Computed values

crystal  symmetry  case  theory  remark  result
W at the Σ5 (310)[001] symmetric tilt grain boundary in fcc Rh  -  one solute atom per 0.91 nm²  r2SCAN  not checked against measurements  segregation energy to the free surface, referenced to a substitutional solute in bulk Rh, most favourable site on either fracture surface (negative favours segregation) -0.37 eV
Ir  Fm-3m  Sb on Ir's site at the 1/2⟨110⟩ 60° dislocation, Burgers vector 1/2⟨110⟩, line along ⟨110⟩, glide plane (111), one defect per 8.1 Å of line  r2SCAN on PBEsol geometries  this method missed its lab check in other metals  segregation energy to the dislocation, sign chosen so that positive means attraction 1.14 eV
dehydrated amorphous SiO₂ surface exposing strained silicon atoms and bearing 1.4 free OH groups per square nanometer  -  C atom (in C6H16HfN2; bonded to 3 H and N; C-N 1.44 Å) of reacted Hf(NEtMe)4 (split into C6H16HfN2 (on O and Si) and 2 × C3H8N (on Si)), surface coverage 0.69 nm⁻²  PBEsol ΔSCF on r2SCAN+rVV10 geometries  not checked against measurements; one small patch, and a learned potential made the glass; the surface is metastable, as it has a lower form; other products may be lower  change in C 1s binding energy from its value for C bonded to 3 H and one N in tetrakis(ethylmethylamido)hafnium(IV) vapour 0.54 eV
Ga + Pt system (two neutral atoms in free space)  -  putative electronic ground state  scalar-relativistic r2SCAN  -  HOMO energy at 0.35 Å -3.63 eV; HOMO energy at 0.4 Å -3.79 eV; HOMO energy at 0.45 Å -3.83 eV; HOMO energy at 0.5 Å -3.29 eV; HOMO energy at 0.6 Å -3.05 eV; HOMO energy at 0.7 Å -3.41 eV
cadmium selenide  F-43m, No. 216  slip by 1/2[1-10] on the (110) plane  HSE06 on r2SCAN geometries  not checked against measurements  unstable SFE with both in-plane and out-of-plane relaxation 620 mJ/m²
wz-Al₀.₇₅Sc₀.₂₅N with Ge and compensating vacancies on 12.5% and 4.17% of the cation lattice sites, respectively  -  stress-free, single Al₂₈Sc₁₂Ge₆N₄₈ special quasirandom structure, collective polarization reversal through the hexagonal-BN-like intermediate  LDA  not checked against measurements  ferroelectric switching energy barrier 113.3 meV per formula unit; energy of the polarization-reversed state with respect to the starting state, for a fixed dopant arrangement 8.0 meV per formula unit; switched charge density along c divided by two (Ps) 113.1 μC/cm2
bcc niobium  -  vacancy-mediated aluminum diffusion on the niobium sublattice, path: the lowest for long-range travel  PBEsol  a rival form or path lies close; an unconfirmed saddle; this method missed its lab check  pressure derivative of the migration barrier, dE_m/dP 1.5 Å³
bare amorphous InGaZnO₄ substrate  -  surface Ga atom (bonded to H and 3 O; 1.8 Å below the adsorbate-free surface's top heavy atom) beside reacted SiH4 (split into SiH3 (on O) and H (on Ga)), surface coverage 0.86 nm⁻²  PBEsol ΔSCF on r2SCAN+rVV10 geometries  its lab check passed, but had no case like this; one small patch, and a learned potential made the glass; other products may be lower  Ga 2p3/2 core-level shift with respect to the substrate line 0.05 eV
clean Pt(111)  -  MoO2Cl2 adsorbed on a full inhibitor layer of ethanol (bound by EtOH → C2H5O* + ½ H2; 4.2 per nm²), 1.67 nm² surface unit cell  transition-state theory on r2SCAN+rVV10  not checked against measurements; the reference layer relaxed to a lower form; with estimated vibrations  kB T² d ln k_des/dT for molecular desorption at 400 °C 0.61 eV; log10 of the attempt frequency for molecular desorption in s⁻¹ at 400 °C 16.9; log10 of the rate constant for non-dissociative desorption in s⁻¹ at 250 °C 11.0; log10 of the rate constant for non-dissociative desorption in s⁻¹ at 400 °C 12.3; log10 of the rate constant for non-dissociative desorption in s⁻¹ at 550 °C 13.1
Si-O hydrolysis step in acidic wet etching of SiO₂ (modeled by the Si(OSiH₃)₂(OH)-OSiH₃ cluster) with aqueous H₃O⁺  -  microsolvated by 3 extra waters, 1 mol/L etchant, associative route  ωB97M-V/C-PCM//B3LYP-D4  this method missed its lab check; in ωB97M-V/SMD it lies below a neighboring minimum, so is no barrier from that side; probably too high, as the hydronium must stay beside the bond  Gibbs energy ΔG of transition state 2 (transfer of hydrogen) relative to the infinitely separated reactants at 25 °C 88.5 kJ mol⁻¹
diamond-cubic germanium  Fd-3m, No. 227  hydrogen-fluorine pair (Hᵢ–Fᵢ), 0 charge state, lattice parameters fixed at experimental values  r2SCAN  such values missed their lab check; one k-point can split like atoms by about 0.3 eV  initial-state Ge 2p core-level binding-energy shift relative to the perfect crystal, averaged over 3 atoms 5.8 Å from the defect center -0.16 eV
diamond cubic silicon  -  substitutional nickel dopant, charge +1, spin 1/2, about C3v symmetry, nucleus: Si with 4 Si at 2.35 to 2.37 Å, 3.92 Å from the atom with the most spin, mean of 3 alike  r2SCAN on HSE06 geometries  sensitive to the k-mesh; the isotropic part lacks core polarization  ²⁹Si isotropic hf coupling (Axx + Ayy + Azz)/3 -21.1 MHz; anisotropic part b of the silicon-29 hyperfine interaction (where A∥ = a + 2b) -4.92 MHz